DFT results

GaInZn4MgO8 (R3m, rhombohedral) by r2SCAN, without spin-orbit coupling, over all directions → conduction-band effective mass 0.26 m_e
PbSn2PoTe2 (I4/mmm), carriers: electrons by HSE06 without spin-orbit coupling, over all directions → conduction-band effective mass 0.13 m_e
thortveitite-type In2Si2O7 by HSE06 with spin-orbit coupling where it matters → conduction-band effective mass 0.39 m_e
Nb2LiKSe4 (P-3m1, trigonal) by HSE06 with spin-orbit coupling where it matters, over all directions → conduction-band effective mass 0.79 m_e